the gas-phase dissociative ionization e⁻ + GeMe(SiH3) → Ge(SiH3) + CH3⁺ + 2 e⁻ was studied in CCSD(T)//ωB97X-D3(BJ) (remark: not checked against measurements), where its thermodynamic threshold (T = 0 K) equals 12.46 eV.

Within r2SCAN-D4//ωB97X-D3(BJ), the gas-phase dissociative electron attachment e⁻ + SCl3 → SCl2⁻ + Cl (remark: not checked against measurements) is found to have a thermodynamic threshold (T = 0 K) of -1.10 eV.

Within ωB97M-V//ωB97X-D3(BJ), the reaction V(O)H2(g) + e⁻ → V(O)H⁺(g) + H⁻(g) + e⁻ (remark: not checked against measurements) is found to have a thermodynamic threshold (T = 0 K) of 9.84 eV.

Within ωB97M-V//ωB97X-D3(BJ), the gas-phase dissociative electron attachment e⁻ + GeCl(OH)3 → GeCl(OH)2 + OH⁻ (remark: not checked against measurements) is found to have a thermodynamic threshold (T = 0 K) of 2.59 eV.

Within r2SCAN-D4//ωB97X-D3(BJ), OH⁻ formation from AlCl(OH) by gas-phase DEA with loss of neutral AlCl (remark: not checked against measurements) is found to have a thermodynamic threshold (T = 0 K) of 2.01 eV.

the gas-phase dissociative ionization e⁻ + Ru(allyl)(CO) → Ru(allyl)⁺ + CO + 2 e⁻ was studied in CCSD(T)//ωB97X-D3(BJ) (remark: not checked against measurements; some of this molecule's thresholds have a large triples correction), where its thermodynamic threshold (T = 0 K) equals 8.71 eV.

the gas-phase dissociative electron attachment e⁻ + Al(OEt) → Al + OEt⁻ was studied in B2GP-PLYP-D3(BJ)//ωB97X-D3(BJ) (remark: not checked against measurements), where its thermodynamic threshold (T = 0 K) equals 3.43 eV.

Within PBE0-D3(BJ)//ωB97X-D3(BJ), the gas-phase dissociative electron attachment e⁻ + TiF(NH2) → TiF⁻ + NH2 (remark: not checked against measurements) is found to have a thermodynamic threshold (T = 0 K) of 3.11 eV.

dissociative ionization of gas-phase InH(OH) by electron impact to give In(OH)⁺ + H + 2e⁻ was studied in r2SCAN-D4//ωB97X-D3(BJ) (remark: not checked against measurements), where its thermodynamic threshold (T = 0 K) equals 9.97 eV.

Within CCSD(T)//ωB97X-D3(BJ), dissociative ionization of gas-phase GeCl2(CO) by electron impact to give GeCl(CO)⁺ + Cl + 2e⁻ (remark: not checked against measurements) is found to have a thermodynamic threshold (T = 0 K) of 11.02 eV.

Within ωB97M-V//ωB97X-D3(BJ), the gas-phase dissociative ionization e⁻ + Sb(iPr)Cl2 → SbCl2⁺ + iPr + 2 e⁻ (remark: not checked against measurements) is found to have a thermodynamic threshold (T = 0 K) of 10.61 eV.

the gas-phase dissociative ionization e⁻ + SnCl4(NHMe2) → SnCl4 + HNMe2⁺ + 2 e⁻ was studied in r2SCAN-D4//ωB97X-D3(BJ) (remark: not checked against measurements), where its thermodynamic threshold (T = 0 K) equals 8.81 eV.

Within ωB97M-V//ωB97X-D3(BJ), the gas-phase reaction e + SiH2(NH2) → SiH(NH2) + H⁺ + 2e (remark: not checked against measurements) is found to have a thermodynamic threshold (T = 0 K) of 15.50 eV.

Within ωB97M-V//ωB97X-D3(BJ), dissociative electron attachment to gas-phase Zr(O)H yielding ZrO⁻ + H (remark: not checked against measurements) is found to have a thermodynamic threshold (T = 0 K) of 1.64 eV.

the gas-phase dissociative ionization e⁻ + SnFCl → SnF⁺ + Cl + 2 e⁻ was studied in B2GP-PLYP-D3(BJ)//ωB97X-D3(BJ) (remark: not checked against measurements), where its thermodynamic threshold (T = 0 K) equals 11.23 eV.

the gas-phase dissociative ionization e⁻ + SeMe(iPr) → SeMe + iPr⁺ + 2 e⁻ was studied in ωB97M-V//ωB97X-D3(BJ) (remark: not checked against measurements), where its thermodynamic threshold (T = 0 K) equals 9.70 eV.

Within r2SCAN-D4//ωB97X-D3(BJ), the gas-phase negative-ion formation process PtF + e⁻ → F⁻ + Pt (remark: not checked against measurements; a ground state's spin is unsure) is found to have a thermodynamic threshold (T = 0 K) of 0.32 eV.

Within PBE0-D3(BJ)//ωB97X-D3(BJ), the gas-phase dissociative ionization e⁻ + MnMe(CO)4 → Mn(CO)4 + CH3⁺ + 2 e⁻ (remark: not checked against measurements; a ground state's spin is unsure) is found to have a thermodynamic threshold (T = 0 K) of 12.04 eV.

Within ωB97M-V//ωB97X-D3(BJ), the gas-phase dissociative ionization e⁻ + AlMe3(NMe3) → AlMe2(NMe3) + CH3⁺ + 2 e⁻ (remark: not checked against measurements) is found to have a thermodynamic threshold (T = 0 K) of 13.58 eV.

the gas-phase dissociative electron attachment e⁻ + MoO2(acac)2 → MoO(acac)2 + O⁻ (acac: acetylacetonato) was studied in PBE0-D3(BJ)//ωB97X-D3(BJ) (remark: not checked against measurements), where its thermodynamic threshold (T = 0 K) equals 3.88 eV.

the gas-phase dissociative ionization e⁻ + Mo(CO)(CNMe) → Mo(CO) + CNMe⁺ + 2 e⁻ (CNMe: methyl isocyanide) was studied in PBE0-D3(BJ)//ωB97X-D3(BJ) (remark: not checked against measurements; a ground state's spin is unsure), where its thermodynamic threshold (T = 0 K) equals 13.04 eV.

the gas-phase dissociative ionization e⁻ + RhO3 → RhO2⁺ + O + 2 e⁻ was studied in ωB97M-V//ωB97X-D3(BJ) (remark: not checked against measurements; spin-contaminated), where its thermodynamic threshold (T = 0 K) equals 12.81 eV.

Within r2SCAN-D4//ωB97X-D3(BJ), the gas-phase ion-pair formation e⁻ + HfCl(NH2)2 → Hf(NH2)2⁺ + Cl⁻ + e⁻ (remark: not checked against measurements) is found to have a thermodynamic threshold (T = 0 K) of 8.03 eV.

the gas-phase dissociative ionization e⁻ + AsH2(NEtMe) → AsH2 + NEtMe⁺ (rearranged) + 2 e⁻ was studied in PBE0-D3(BJ)//ωB97X-D3(BJ) (remark: not checked against measurements), where its thermodynamic threshold (T = 0 K) equals 7.41 eV.

Within B2GP-PLYP-D3(BJ)//ωB97X-D3(BJ), the gas-phase ion-pair formation e⁻ + GeMe2(vinyl) → GeMe(vinyl)⁺ + CH3⁻ + e⁻ (remark: not checked against measurements) is found to have a thermodynamic threshold (T = 0 K) of 9.80 eV.

dissociative electron attachment to gas-phase HOI yielding OH⁻ + I was studied in PBE0-D3(BJ)//ωB97X-D3(BJ) (remark: not checked against measurements), where its thermodynamic threshold (T = 0 K) equals 0.37 eV.

Within CCSD(T)//ωB97X-D3(BJ), dissociative ionization of gas-phase SiH3Cl by electron impact to give SiH3⁺ + Cl + 2e⁻ (remark: not checked against measurements) is found to have a thermodynamic threshold (T = 0 K) of 12.70 eV.

Within ωB97M-V//ωB97X-D3(BJ), the gas-phase dissociative electron attachment e⁻ + SnF(NH2) → SnF⁻ + NH2 (remark: not checked against measurements) is found to have a thermodynamic threshold (T = 0 K) of 2.28 eV.

the gas-phase dissociative ionization e⁻ + BMeCl → BMe⁺ + Cl + 2 e⁻ was studied in PBE0-D3(BJ)//ωB97X-D3(BJ) (remark: not checked against measurements), where its thermodynamic threshold (T = 0 K) equals 12.90 eV.

e + Ti(SH)3 → SH + Ti(SH)2+ + 2e (dissociative ionization, gas phase) was studied in PBE0-D3(BJ)//ωB97X-D3(BJ) (remark: not checked against measurements), where its thermodynamic threshold (T = 0 K) equals 10.83 eV.

the gas-phase dissociative ionization e⁻ + CuCp(C2H4) → Cu(C2H4) + Cp⁺ + 2 e⁻ was studied in PBE0-D3(BJ)//ωB97X-D3(BJ) (remark: not checked against measurements), where its thermodynamic threshold (T = 0 K) equals 11.97 eV.

the gas-phase ion-pair formation e⁻ + Te(OH)(OiPr) → Te(OH)⁻ + OiPr⁺ (rearranged) + e⁻ was studied in ωB97M-V//ωB97X-D3(BJ) (remark: not checked against measurements), where its thermodynamic threshold (T = 0 K) equals 6.18 eV.